Computed values

formula; space group; case; theory; remark; result
bare cubic TaN(100), distorted; -; "surface Ta atom (bonded to 5 N, and to O of the adsorbate; 0.6 Å below the adsorbate-free surface's top heavy atom; one of 2 alike) beside intact adsorbed HCOOH, coverage 0.65 per nm²"; PBEsol ΔSCF on r2SCAN+rVV10 geometries; "its lab check passed, but had no case like this; the thin slab distorts; the surface is metastable, as it has a lower form; the slab is probably too thin, so it may be 0.4 eV off; its calibration, in a metal, may not carry over; at best metastable, as a reacted form is lower"; core-level Ta 4f7/2 binding energy (from the Fermi level, calibrated to one measured line) 23.71 eV
interstitial H atom in the vicinity of the a-Al2O3/a-InGaZnO4 interface; -; within amorphous InGaZnO4, 4.5 Å off interface 1, attached to 1 O in charge state q = +1, to 1 Ga in charge state q = -1; HSE; "one site in one model; one charge is only metastable; the H stays a proton, with its electrons on the stack's own atoms; its depth differs with its charge; this method missed its lab check"; "transition level above valence band of amorphous InGaZnO4 (+1/0) 4.22 eV; transition level below conduction band of amorphous InGaZnO4 (+1/0) -1.60 eV; transition level above valence band of amorphous Al2O3 (+1/0) 3.79 eV; transition level below conduction band of amorphous Al2O3 (+1/0) 1.65 eV"
PH2 surface species on a CoSi2(111) slab with silicon termination; -; -; rev-vdW-DF2; -; "shortest bond from adsorbate P to surface Co 2.18 Å; shortest bond from adsorbate P to surface Si 2.24 Å; P-H bond length within the adsorbate 1.42 Å"
thermal-mode ALD Ir on Ir(111) (precursor: Ir(2,4-pentanedionate)(CO)2, co-reactant: H2); -; doses: 10 Pa for 2 s then 100 Pa for 10 s, with 5 s purges, acac: acetylacetonate; a mean-field microkinetic model on r2SCAN+rVV10//rev-vdW-DF2 (worse than guessing on published processes); "this model missed its lab check; the model has no sink for the precursor's carbon, so any that stays limits growth; no sign that the precursor is stable"; highest temperature of the ALD window (scanned from 50 to 400 °C) 350 °C
reaction [Au(H2O)4]³⁺ + C3H3N2⁻ ⇌ [Au(C3H4N2)(OH)(H2O)2]²⁺ + H2O in aqueous solution; -; ligand, in any protonation state: imidazole; PBE0-D3(BJ)/SMD//B3LYP-D4 with 12 explicit outer waters; "the same calculation in ωB97M-V/SMD missed its lab check; the method's mean absolute error on like measurements is 2.2 log units"; log10 of the binding constant at 25 °C 30.4
gas-phase reaction Ca(dmp)2 → Ca(dmp) + dmp; -; dmp: 3-dimethylaminopropyl; a collision-limit estimate on PBE0-D3(BJ); not checked against measurements; "log10 of an upper bound on the high-pressure rate constant in s⁻¹ (200 °C) -8.1; log10 of an upper bound on the high-pressure rate constant in s⁻¹ (300 °C) -3.0; log10 of an upper bound on the high-pressure rate constant in s⁻¹ (400 °C) 0.5"
polar orthorhombic (Pca21) HfO2 with Ba on 3.12% of the cation sites and compensating vacancies on 1.56% of the O sites; -; (001) film at -3% biaxial strain, one quasi-random Hf31BaO63 cell, single domain, axis 1 the long one and 3 along the polarization as counted from fluorite; r²SCAN; not checked against measurements; "piezoelectric constant e31 -0.78 C/m²; piezoelectric constant e32 -1.68 C/m²; piezoelectric constant e15 -0.02 C/m²; piezoelectric constant e24 0.74 C/m²"
Si_C defect near the polar-face SiO2/4H-SiC interface; -; z = 3.0 Å on the 4H-SiC side of interface 2 (C-face (000-1) 4H-SiC against SiO2), bonded to 4 Si atoms; TASK; "one site in one model; the same calculation in HSE06 missed its lab check"; "effective correlation energy U (charge 0) 2.78 eV; effective correlation energy U (charge -1) -0.21 eV"
Si(100)-(2×1), with one NH2 and one H on each dimer, and every NH2 on the same side of the row; -; "surface Si atom (bonded to 3 Si, and to C of the adsorbate; 1.7 Å below the adsorbate-free surface's top heavy atom) beside reacted CO (turned into CH2NO (with NH2 from the slab, on Si)), coverage 0.85 per nm²"; HSE06 ΔSCF on r2SCAN+rVV10 geometries; other products may be lower; "core-level Si 2p3/2 binding energy (from the vacuum level of the adsorbate-free surface, calibrated to one measured line) 103.70 eV; core-level Si 2p3/2 binding-energy shift (relative to the substrate's own line) 0.34 eV"
reaction NbI5(g) + 17/3 SiH4(g) → NbSi2(s) + 2/3 SiHI3(g) + 3 SiH3I(g) + 13/2 H2(g); -; -; ωB97M-V with measured sublimation enthalpies and rev-vdW-DF2's formation energy of the solid; this method missed its lab check; reaction enthalpy at 298 K -3.54 eV
reaction of HF with Si(OSiH3)(OH)2–OSiH3 (model compound for SiO2) that cleaves the Si–O linkage in aqueous solution; -; associative pathway, 3 additional explicit waters, etchant concentration 1 mol/L; ωB97M-V/SMD//B3LYP-D4; this method missed its lab check; "electronic energy of the reactant complex relative to the separated reactants -38.4 kJ/mol; electronic energy of the first transition state relative to the separated reactants (Si-F forms and 2 H transfers) -10.6 kJ/mol; electronic energy of the first intermediate relative to the separated reactants (adduct) -35.3 kJ/mol; electronic energy of the second transition state relative to the separated reactants (H transfer) -23.0 kJ/mol; electronic energy of the second intermediate relative to the separated reactants (adduct) -29.4 kJ/mol; electronic energy of the third transition state relative to the separated reactants (Si-O breaks) -26.8 kJ/mol"
bare TiN(100); -; trichloro(propyl)silane adsorbed, 1.16 nm² cell, gas at 10 Pa; transition-state theory on r2SCAN+rVV10; not checked against measurements; log10 of the equilibrium fractional coverage by the intact molecule, ignoring reactions (250 °C) 0.0
Te-site N in free-standing 2H-MoTe2 single layer; -; -; r2SCAN+rVV10; not checked against measurements; formation energy when neutral (from N2 gas and solid Te) 0.81 eV
amorphous indium gallium zinc oxide with an atomic ratio of In:Ga:Zn = 4:2:3; -; O atom (bonded to 1 In, 2 Ga and 1 Zn at 1.90 to 2.51 Å), pristine, quenched model 2; HSE06 on r2SCAN geometries; "such values missed their lab check; a learned potential made the glass"; quadrupole coupling C_Q of ¹⁷O 2.28 MHz
an isolated pair of neutral Rb and Te atoms; -; lowest electronic state found, relative to the separate atoms; scalar-relativistic r2SCAN; not checked against measurements; "interaction energy (1.3 Å apart) 80.11 eV; interaction energy (1.4 Å apart) 55.66 eV; interaction energy (1.5 Å apart) 38.71 eV; interaction energy (1.6 Å apart) 27.02 eV; interaction energy (1.8 Å apart) 13.22 eV; interaction energy (2 Å apart) 5.982 eV"
amorphous Si3N4 with 4.3 NH2 and 4.3 NH per nm²; -; reaction N-H* + Hf(MeCp)2Me2 → N-Hf(MeCp)Me2* + MeCpH (Hf(MeCp)2Me2 = dimethylbis(methylcyclopentadienyl)hafnium), 2.33 nm² cell, gas at 10 Pa; transition-state theory on rev-vdW-DF2//r2SCAN+rVV10; "this method missed its lab check on sticking probabilities; its edge-sharing tetrahedra may be unusually reactive; one patch of a glass that a learned potential made; the slab has a lower form; with estimated vibrations"; "log10 of the net rate per site in s⁻¹, ignoring competing reactions (150 °C) -16.6; log10 of the net rate per site in s⁻¹, ignoring competing reactions (250 °C) -14.1; log10 of the net rate per site in s⁻¹, ignoring competing reactions (350 °C) -12.3; log10 of the net rate per site in s⁻¹, ignoring competing reactions (450 °C) -11.0"
free-standing wz-AlN(11-20) (bulk space group P6_3mc, thickness of 10 cation layers); -; each surface carrying 1 added HF per 27 Å²; r2SCAN+rVV10; "the same calculation in HSE06 missed its lab check; sensitive to the arrangement of H; the k-mesh can miss a band edge"; ionisation energy (from the bulk band edge, mean of both faces) 7.31 eV
Ru(tmm)(CO) adsorbed on Al-terminated RuAl(100); -; tmm: trimethylenemethane; optB88-vdW//rev-vdW-DF2; the same calculation in rev-vdW-DF2 missed its lab check; formation energy (against Ru(s), CH4(g), H2O(g) and H2(g)) 4.32 eV
clean m-ZrO2(-111); -; F atom (bonded to 2 Zr of the surface) of reacted F2 (split into 2 × F (on Zr)), adsorbed at a surface density of 0.75 × 10¹⁴ per cm²; PBEsol ΔSCF on r2SCAN+rVV10 geometries; "its lab check passed, but had no case like this; other products may be lower"; core-level F 1s binding energy (from the vacuum level of the adsorbate-free surface, calibrated to one measured line) 689.72 eV
reaction Ti(CH2)* → Ti* + CH2* on Si-terminated C54-TiSi2(111); -; -; RPBE//rev-vdW-DF2; this method puts whole depositions too far uphill; reaction energy (each species adsorbed separately) 0.22 eV
the aqueous cleavage of the Ge-H bond of GeH(GeH3)2-H (a cluster model of germanium) by F⁻; -; 4 further explicit waters, etchant at 1 mol/L, direct path with no adduct; ωB97M-V/SMD//B3LYP-D4; this method missed its lab check; "Gibbs energy of the reactant complex relative to the separated reactants (25 °C) 31.0 kJ/mol; Gibbs energy of the transition state relative to the separated reactants (Ge-F forms, Ge-H breaks and H transfer, 25 °C) 170.9 kJ/mol; Gibbs energy of the product complex relative to the separated reactants (25 °C) 48.0 kJ/mol"
thermal ALD of Mo on Mo(110) from Mo(CH2CHCH2)Cp(CO)2, then HCOOH; -; doses: 10 Pa for 2 s then 100 Pa for 10 s, with 5 s purges; a mean-field microkinetic model on rev-vdW-DF2 (worse than guessing on published processes); "this model missed its lab check; the precursor already loosens a ligand as it lands; the model has no sink for the precursor's carbon, so any that stays limits growth; saturation is unsure, as dense layers rebuild the surface; no growth of Mo, with solid C favoured; that may be false, as this functional puts deposition too far uphill"; "net Mo growth per cycle (100 °C) 0.00 atoms/nm²; net Mo growth per cycle (200 °C) 0.00 atoms/nm²; net Mo growth per cycle (300 °C) 0.00 atoms/nm²; net Mo growth per cycle (400 °C) 0.00 atoms/nm²"
Au; Fm-3m; freestanding 4.05 nm thick membrane with (111) surface orientation, made, 17-layer slab; RPBE on rescaled r2SCAN geometries; not checked against measurements; "excess energy over the bulk crystal (0 K) 0.029 eV/atom; excess energy per nominal surface area (0 K) 0.51 J/m²"
cubic BAs; -; substitutional Mo impurity at the B site (Mo_B), charge state -1, free-carrier scattering neglected; HSE06 (partly with r2SCAN force constants) + T-matrix and Boltzmann transport; "the same calculation in r2SCAN missed its lab check on dopants that give free carriers; from a small supercell, whose images affect the defect strongly"; "lattice thermal conductivity at 300 K (1e17 defects/cm³) 1580 W/(m K); lattice thermal conductivity at 300 K (1e18 defects/cm³) 1250 W/(m K); lattice thermal conductivity at 300 K (1e19 defects/cm³) 512 W/(m K); lattice thermal conductivity at 300 K (1e20 defects/cm³) 133 W/(m K); lattice thermal conductivity at 300 K (1e21 defects/cm³) 42.3 W/(m K)"